DFT results

[PBEsol+DMFT] strontium niobium oxide SrNbO3 (R-3c, #167): computed bandgap = 0.00 eV
[r2SCAN meta-GGA] STe (P1, #1), ε_biax = -3% in the (001) plane, all other strains zero (remark: doubtful: it relaxed to a cell whose proportions differ from the given one's by over 8%): E_strain = 4.128 meV/atom, average in-plane stress (tensile positive) = -0.794 GPa
[MACE-MPA-0 (machine-learned potential)] manganese cobalt germanide MnCo2Ge (Fm-3m, #225), uniaxially strained by +0.8% along [111]: mean atomic volume = 11.9 Å3/atom
[r2SCAN meta-GGA] Ti-Ta-Mn-Ni compound TiTaMnNi (F-43m, #216), (001)-plane biaxial strain: -0.5% (remark: without LO-TO splitting): highest-frequency Γ mode without LO–TO splitting = 268 cm⁻¹